First-principles data

LaAlTa2S8 in Cm | r2SCAN+rVV10 | formation energy from the elements: -1.35 eV per atom
AgYO2 in P63/mmc, -1.5% biaxial strain in the (11-20) plane | DFT-PBEsol | lowest zone-centre optic mode frequency (negative when imaginary): 17.31 1/cm | orientationally averaged electronic relative permittivity ε_r,∞: 5.169 | direction-averaged n(0): 2.273
scandium aluminate (ScAlO3) in C2/m, No. 12 | MACE-MPA-0 (machine-learned potential) | Voigt–Reuss–Hill shear modulus: 80.96 GPa | Young's modulus (Voigt–Reuss–Hill average): 207.9 GPa | Voigt-Reuss-Hill Poisson ratio ν_VRH: 0.284 | speed of sound (longitudinal, polycrystalline): 8.821 km/s | transverse elastic wave velocity in the polycrystal: 4.847 km/s | elastic Debye temperature θ_D: 711.5 K; vs experiment: ScAlO3 (Pnma): longitudinal speed of sound 9.25 km/s (polycrystal, bulk density 4.15 g/cm3); ScAlO3 (perovskite, Pnma): shear modulus 140 GPa (isotropic aggregate), transverse speed of sound 5.72 km/s (isotropic aggregate value)
TaMoO4, sheet | DFT-PBEsol | calculated E_gap: 0.00 eV